Q: What does PBE0-D3(BJ)/SMD//B3LYP-D4 give for the hydrolysis of the Si–F bond of Si(OH)₃-F in water (microsolvated by 3 additional waters, in pure water, associative channel) (remark: this method missed its lab check)?
A: The effective activation Gibbs energy at 25 °C (maximum rise above the lowest preceding minimum, reactants included) is 74.8 kJ mol⁻¹ and the log10(k_Eyring/s⁻¹) per bond at 25 °C in pure water is -0.3.

Q: What does ωB97M-V/SMD//B3LYP-D4 give for the aqueous cleavage of the Si-Si bond of Si(OH)3-SiH3 (a cluster model of silicon) by HCl (3 further explicit waters, etchant at 1 mol/L, its parts already together, direct path with no adduct) (remark: this method missed its lab check)?
A: The effective activation Gibbs energy at 25 °C (maximum rise above the lowest preceding minimum, reactants included) is 120.7 kJ mol⁻¹ and the log10 of the Eyring rate constant per bond (s⁻¹) at 25 °C and 1 M preassociated etchant is -8.3.

Q: What does ωB97M-V/SMD//B3LYP-D4 give for aqueous-phase scission of the germanium–silicon bond in Ge(SiH₃)₂F-SiH₃ (a molecular model for SiGe) by the F⁻ ion (3 additional explicit water molecules, 1 M etchant, direct pathway without adduct formation) (remark: this method missed its lab check; ωB97M-V's barriers for Ge and SiGe are far above those from measured etch rates)?
A: The effective activation Gibbs energy at 25 °C (maximum rise above the lowest preceding minimum, reactants included) is 146.3 kJ mol⁻¹, the log10(k_Eyring/s⁻¹) per bond at 25 °C with 1 mol/L etchant is -12.8 and the log_10 of the per-bond second-order Eyring rate constant (M⁻¹ s⁻¹) at 25 °C in the dilute limit is -12.8.

Q: What does LC-ωPBE-D3(BJ)/SMD//B3LYP-D4 give for the aqueous cleavage of the Si-C bond of Si(OSiH3)3-CH3 (a cluster model of a low-k organosilicate) by F⁻ (3 further explicit waters, etchant at 1 mol/L, associative path) (remark: this method missed its lab check; B3LYP-D4 and ωB97M-V disagree, so the saddle may be misplaced)?
A: The effective activation Gibbs energy at 25 °C (maximum rise above the lowest preceding minimum, reactants included) is 199.8 kJ mol⁻¹ and the log10(k_Eyring/s⁻¹) per bond at 25 °C with 1 mol/L etchant is -22.2.

Task: estimate the ωB97M-V/C-PCM//B3LYP-D4 result for the reaction of OH⁻ with GeH(GeH₃)₂-H (a germanium cluster model) in water that breaks the Ge–H bond (no further explicit waters, etchant at 1 mol/L, direct path with no adduct) (remark: this method missed its lab check; rough, as its top isn't a saddle; with so few waters the separated reactants lie too high, so the etchant seems too reactive; ωB97M-V's barriers for Ge and SiGe are far above those from measured etch rates).
Answer: effective activation Gibbs energy at 25 °C (maximum rise above the lowest preceding minimum, reactants included) 46.6 kJ mol⁻¹ and log10(k_Eyring/s⁻¹) per bond at 25 °C with 1 mol/L etchant 4.6

Q: What does PBE0-D3(BJ)/SMD//B3LYP-D4 give for the aqueous scission of the yttrium–oxygen bond in Y(OH)₂(H₂O)-OY(OH)₂(H₂O) (a molecular model for Y₂O₃) by HF in the presence of H₃O⁺ (+3 explicit H2O, 1 M etchant in already associated form, alternative to the lowest route found, entering ligand binds the metal first) (remark: this method missed its lab check; the metal has fewer neighbors than in many solids, so may react far more easily than its film; the metal may hold too few waters; ωB97M-V's barriers on metals are below measured ones; forms with a further bridge, which can be much lower, were left out)?
A: The effective activation Gibbs energy at 25 °C (maximum rise above the lowest preceding minimum, reactants included) is 31.5 kJ mol⁻¹.

Q: What does LC-ωPBE-D3(BJ)/SMD//B3LYP-D4 give for the aqueous cleavage of the Si-N bond of Si(NHSiH3)2(OH)-NHSiH3 (a cluster model of silicon nitride) by water (helped by NH4⁺) (1 M etchant, 3 more waters treated explicitly, associative channel) (remark: this method missed its lab check; ωB97M-V's Si-N barriers are far below those from measured etch rates)?
A: The effective activation Gibbs energy at 25 °C (maximum rise above the lowest preceding minimum, reactants included) is 88.7 kJ mol⁻¹ and the log10(k_Eyring/s⁻¹) per bond at 25 °C with 1 mol/L etchant is -2.7.

Task: estimate the ωB97M-V/C-PCM//B3LYP-D4 result for neutral Ge–Sn bond hydrolysis in Ge(OH)₃–SnH₃ (GeSn cluster model) in water (microsolvated by 3 additional waters, in pure water, associative channel) (remark: this method missed its lab check).
Answer: effective activation Gibbs energy at 25 °C (maximum rise above the lowest preceding minimum, reactants included) 135.1 kJ mol⁻¹ and log10(k_Eyring/s⁻¹) per bond at 25 °C in pure water -10.9

Task: estimate the PBE0-D3(BJ)/SMD//B3LYP-D4 result for Ge–O bond cleavage in GeCl(OH)₂-OGeH₃ (a cluster model of GeO₂) by H₃PO₄ in aqueous solution (1 M etchant, 3 more waters treated explicitly, associative channel) (remark: this method missed its lab check; rough, as its top isn't a saddle).
Answer: effective activation Gibbs energy at 25 °C (maximum rise above the lowest preceding minimum, reactants included) 30.5 kJ mol⁻¹ and log10(k_Eyring/s⁻¹) per bond at 25 °C with 1 mol/L etchant 7.5

Task: estimate the ωB97M-V/SMD//B3LYP-D4 result for the rupture of the Si–N linkage of Si(OH)₃-N(SiH₃)₂, a molecular model of silicon nitride, by HF together with H₃PO₄ in aqueous medium (3 more waters included explicitly, 1 mol dm⁻³ etchant with its components already associated, proceeds associatively, not by the lowest path found) (remark: this method missed its lab check; ωB97M-V's Si-N barriers are far below those from measured etch rates).
Answer: effective activation Gibbs energy at 25 °C (maximum rise above the lowest preceding minimum, reactants included) 65.8 kJ mol⁻¹

Task: estimate the PBE0-D3(BJ)/SMD//B3LYP-D4 result for the aqueous oxidation of the Si-Si bond of Si(OSiH3)3-SiH3 (a cluster model of silicon under its native oxide) by peracetic acid (1 M etchant, +3 explicit H2O, multi-step oxidation) (remark: this method missed its lab check).
Answer: effective activation Gibbs energy at 25 °C (maximum rise above the lowest preceding minimum, reactants included) 77.7 kJ mol⁻¹ and log10(k_Eyring/s⁻¹) per bond at 25 °C with 1 mol/L etchant -0.8

Q: What does ωB97M-V/SMD//B3LYP-D4 give for the aqueous oxidation of the Si-H bond of Si(OSiH3)(SiH3)2-H (a cluster model of silicon's native oxide) by peracetic acid (1 M etchant, +3 explicit H2O, multi-step oxidation) (remark: this method missed its lab check)?
A: The effective activation Gibbs energy at 25 °C (maximum rise above the lowest preceding minimum, reactants included) is 106.0 kJ mol⁻¹, the log10(k_Eyring/s⁻¹) per bond at 25 °C with 1 mol/L etchant is -5.8 and the log_10 of the per-bond second-order Eyring rate constant (M⁻¹ s⁻¹) at 25 °C in the dilute limit is -5.8.

Task: estimate the LC-ωPBE-D3(BJ)/SMD//B3LYP-D4 result for the Si-Si oxidation step for SiGe in aqueous H₂O₂ (cluster model: SiH₂(OH)-Si(GeH₃)₃) (3 additional explicit water molecules, 1 M etchant, stepwise oxidation, alternative to the lowest pathway found) (remark: this method missed its lab check).
Answer: effective activation Gibbs energy at 25 °C (maximum rise above the lowest preceding minimum, reactants included) 121.2 kJ mol⁻¹

Q: What does r2SCAN-D4/SMD//B3LYP-D4 give for the aqueous cleavage of the Zn-O bond of Zn(OH)(H2O)2-OIn(OH)2(H2O) (a cluster model of an oxide of In, Ga, Zn or Sn, such as IGZO or ITO) by water (3 further explicit waters, in pure water, hydrolysis) (remark: this method missed its lab check; the metal has fewer neighbors than in many solids, so may react far more easily than its film; the metal may hold too few waters; ωB97M-V's barriers on metals are below measured ones; forms with a further bridge, which can be much lower, were left out)?
A: The effective activation Gibbs energy at 25 °C (maximum rise above the lowest preceding minimum, reactants included) is 36.5 kJ mol⁻¹ and the log10(k_Eyring/s⁻¹) per bond at 25 °C in pure water is 6.4.

Task: estimate the r2SCAN-D4/SMD//B3LYP-D4 result for the aqueous cleavage of the Si-O bond of SiH-O at a corner of the cage Si4O6, whose other corners bear H (a cluster model of hydrogen silsesquioxane) by water (microsolvated by 3 additional waters, in pure water, associative channel) (remark: this method missed its lab check).
Answer: effective activation Gibbs energy at 25 °C (maximum rise above the lowest preceding minimum, reactants included) 39.2 kJ mol⁻¹ and log10(k_Eyring/s⁻¹) per bond at 25 °C in pure water 5.9

Task: estimate the PBE0-D3(BJ)/SMD//B3LYP-D4 result for the aqueous cleavage of the In-O bond of [In(OH)3-OSi(OH)3]⁻ (a cluster model of a silicate of In) by F⁻ (extra explicit H2O: 3, etchant: 1 mol/L, path: alternative to lowest found, mechanism: metal binds incoming group first) (remark: this method missed its lab check; continuum solvation is poor at so high a charge; the metal has fewer neighbors than in many solids, so may react far more easily than its film; the metal may hold too few waters; ωB97M-V's barriers on metals are below measured ones; forms with a further bridge, which can be much lower, were left out).
Answer: effective activation Gibbs energy at 25 °C (maximum rise above the lowest preceding minimum, reactants included) 44.0 kJ mol⁻¹

Q: What does r2SCAN-D4/SMD//B3LYP-D4 give for the aqueous cleavage of the P-O bond of PO(OH)2-OSi(OH)3 (a cluster model of phosphosilicate glass) by water (helped by H3PO4) (3 further explicit waters, etchant at 1 mol/L, an alternative to the lowest path found, associative path) (remark: this method missed its lab check)?
A: The effective activation Gibbs energy at 25 °C (maximum rise above the lowest preceding minimum, reactants included) is 116.1 kJ mol⁻¹.

Q: What does ωB97M-V/C-PCM//B3LYP-D4 give for B–F bond rupture in [B(OH)F₂-F]⁻ on reaction with OH⁻ under aqueous conditions (3 additional explicit water molecules, 1 M etchant, direct pathway without an adduct, not the lowest path found) (remark: this method missed its lab check; continuum solvation is poor at so high a charge)?
A: The effective activation Gibbs energy at 25 °C (maximum rise above the lowest preceding minimum, reactants included) is 140.7 kJ mol⁻¹.

Q: What does PBE0-D3(BJ)/SMD//B3LYP-D4 give for the aqueous cleavage of the B-O bond of B(OH)2-OSi(OH)3 (a cluster model of borosilicate glass) by F⁻ with NH4⁺ (3 further explicit waters, etchant at 1 mol/L, its parts already together, associative path) (remark: this method missed its lab check)?
A: The effective activation Gibbs energy at 25 °C (maximum rise above the lowest preceding minimum, reactants included) is 57.1 kJ mol⁻¹ and the log10 of the Eyring rate constant per bond (s⁻¹) at 25 °C and 1 M preassociated etchant is 2.8.

Q: What does LC-ωPBE-D3(BJ)/SMD//B3LYP-D4 give for the aqueous cleavage of the Si-O bond of Si(OH)3-OTi(OH)3 (a cluster model of a silicate of Ti) by HF2⁻ (3 further explicit waters, etchant at 1 mol/L, an alternative to the lowest path found, associative path) (remark: this method missed its lab check; the metal has fewer neighbors than in many solids, so may react far more easily than its film; the metal may hold too few waters; forms with a further bridge, which can be much lower, were left out)?
A: The effective activation Gibbs energy at 25 °C (maximum rise above the lowest preceding minimum, reactants included) is 56.6 kJ mol⁻¹.

Task: estimate the r2SCAN-D4/SMD//B3LYP-D4 result for the reaction of HF₂⁻ with GeH(GeH₃)₂-H (a germanium cluster model) in water that breaks the Ge–H bond (1 further explicit water, etchant at 1 mol/L, direct path with no adduct) (remark: this method missed its lab check; with so few waters the separated reactants lie too high, so the etchant seems too reactive; ωB97M-V's barriers for Ge and SiGe are far above those from measured etch rates).
Answer: effective activation Gibbs energy at 25 °C (maximum rise above the lowest preceding minimum, reactants included) 120.9 kJ mol⁻¹ and log10(k_Eyring/s⁻¹) per bond at 25 °C with 1 mol/L etchant -8.4

Q: What does r2SCAN-D4/SMD//B3LYP-D4 give for the aqueous cleavage of the Si-C bond of Si(OH)3-CH2SiH3 (a cluster model of SiC or SiCO) by HF2⁻ (3 further explicit waters, etchant at 1 mol/L, an alternative to the lowest path found, dissociative path) (remark: this method missed its lab check)?
A: The effective activation Gibbs energy at 25 °C (maximum rise above the lowest preceding minimum, reactants included) is 151.4 kJ mol⁻¹.

Q: What does ωB97M-V/SMD//B3LYP-D4 give for the attack of aqueous F⁻ that breaks the Si–Si bond of the SiGe cluster model SiH₂(OH)-Si(GeH₃)₃ (1 M etchant, 3 more waters treated explicitly, associative channel) (remark: this method missed its lab check)?
A: The effective activation Gibbs energy at 25 °C (maximum rise above the lowest preceding minimum, reactants included) is 38.6 kJ mol⁻¹, the log10(k_Eyring/s⁻¹) per bond at 25 °C with 1 mol/L etchant is 6.0 and the log_10 of the per-bond second-order Eyring rate constant (M⁻¹ s⁻¹) at 25 °C in the dilute limit is 6.0.

Q: What does LC-ωPBE-D3(BJ)/SMD//B3LYP-D4 give for the aqueous cleavage of the Si-H bond of Si(GeH3)3-H (a cluster model of SiGe) by HF2⁻ (3 further explicit waters, etchant at 1 mol/L, associative path) (remark: this method missed its lab check)?
A: The effective activation Gibbs energy at 25 °C (maximum rise above the lowest preceding minimum, reactants included) is 97.1 kJ mol⁻¹ and the log10(k_Eyring/s⁻¹) per bond at 25 °C with 1 mol/L etchant is -4.2.